First-principles data

We ran DFT-PBEsol on the band of the O-C stretch of CH3 bonded to O (the 3rd highest in wavenumber of 3 such; one mode per cell) at the reacting site before the step O-Hf(OMe)3* → O-HfH(OMe)2* + H2C=O (earlier: Hf(OMe)4 monomer binds at O-H and loses OMe as MeOH) on hydroxylated (101) face of α-cristobalite SiO2 with 4.9 OH nm⁻² present as single silanols (lateral cell size 1.6 nm²) (remark: such values missed their lab check in r2SCAN+rVV10) and found that its harmonic wavenumber is 1067 cm-1.
We ran HSE06-D3(BJ) on the band of the symmetric N-H stretch of hydrogen-bonded NH2 bonded to Si (one mode per cell) at the reacting site after the step N-H* + RuCp2 → N-Ru(C5H5)* + CpH on β-Si3N4(0001) with 6.0 NH2/nm² and 6.0 NH/nm² (lateral cell size 1.5 nm²) (remark: such values missed their lab check in r2SCAN+rVV10; the product may have lower forms) and found that its harmonic wavenumber is 3517 cm-1.
We ran DFT-r2SCAN on the Si–Mn complex (Si_Ga–Mn_Ga) in GaN (charge 0, Cs symmetry, local vibrational mode: the 6th highest of 8, in a phonon gap) (remark: its lab check passed, but had no case like this) and found that its harmonic wavenumber is 401 cm-1 and its harmonic wavenumber (³⁰Si in place of ²⁸Si at the defect's Si) is 396 cm-1.
We ran DFT-PBEsol on the band of the wag of SiH2 bonded to two Si (one mode per cell) at the reacting site after the step Si2H6(g) → Si2H5* + H* (at two neighbouring top atoms (bare Si and bare Si)) on H-terminated Si(111) (apart from the reaction site) (lateral cell size 1.2 nm²) (remark: the product may have lower forms) and found that its harmonic wavenumber is 659 cm-1.
When Ca on Hf's site next to N on O's site in monoclinic HfO2 in P21/c (charge +3, at a 3-fold site of O, C1 symmetry, local vibrational mode: the 2nd highest of 2) is calculated with DFT-r2SCAN (remark: its lab check passed, but had no case like this; the structure may be metastable in r2SCAN; may lie within the host's longitudinal optical band), the harmonic wavenumber is 861 cm-1, the harmonic wavenumber (96-site cell, one k-point) is 864 cm-1 and the harmonic wavenumber (¹⁵N in place of ¹⁴N at the defect's N) is 844 cm-1.
We ran r²SCAN+rVV10 on the band of the rock of CH3 bonded to Si (the higher in wavenumber of 2 such; 2 modes per cell) at the reacting site after the step O-H* + O-SiMe2(NMe2)* → (O)2SiMe2* + HNMe2 (earlier: SiMe2(NMe2)2 binds at O-H and loses NMe2 as HNMe2) on a-InGaZnO4 terminated by OH at an areal density of 6.9 nm⁻² (lateral cell size 1.2 nm²) (remark: such values missed their lab check in r2SCAN+rVV10; one small patch, and a learned potential made the glass; the product may have lower forms) and found that its harmonic wavenumber (intensity-weighted mean) is 837 cm-1 and its harmonic wavenumber with D in place of H is 717 cm-1.
When the band of the bend of OH bonded to two Al (mixed with the bend of OH bonded to two Al and Hf; the lower in wavenumber of 2 such; one mode per cell) at the reacting site after the step O-H* + HfBr4 → O-HfBr3* + HBr on OH-terminated α-Al2O3(0001) with 15.3 bridging OH nm⁻² (lateral cell size 1.4 nm²) is calculated with r²SCAN+rVV10 (remark: such values missed their lab check in r2SCAN+rVV10; the product may have lower forms), the harmonic wavenumber is 858 cm-1.
We ran DFT-PBEsol on the band of the antisymmetric deformation of CH3 bonded to N (mixed with the antisymmetric deformation of CH3 bonded to C; 2 modes per cell) at the reacting site after the step Ge-H* + Hf(NEtMe)4 → Ge-NEtMe* + HfH(NEtMe)3 on Ge(100)-(2×1), with one H on each dimer atom (1.3 nm² cell) (remark: the product may have lower forms) and found that its harmonic wavenumber (intensity-weighted mean) is 1408 cm-1.
When the band of the Mo-S stretch of S bonded to Mo and Zn (one mode per cell) at the reacting site after the step S-H* + MoO2Cl2 → S-MoO2Cl* + HCl on H2S-covered zinc-blende ZnS(110) (one molecule per topmost Zn, degree of dissociation into SH and H equal to 1/3) (lateral cell size 1.2 nm²) is calculated with rev-vdW-DF2 (remark: the product may have lower forms), the harmonic wavenumber is 448 cm-1.
We ran r²SCAN+rVV10 on the band of the symmetric Ru-N stretch of N bonded to two C and two Ru (mixed with the motion of the slab's own bonds; skeletal bend at N bonded to two C and two Ru; one mode per cell) at the reacting site after the step Ti(NMe2)4 → Ti(NMe2)3* + NMe2* on Ru(0001) + 1/4 ML O (hcp hollows, 2×2) (lateral cell size 1.0 nm²) (remark: such values missed their lab check in r2SCAN+rVV10; the product may have lower forms) and found that its harmonic wavenumber is 328 cm-1 and its harmonic wavenumber with D in place of H is 304 cm-1.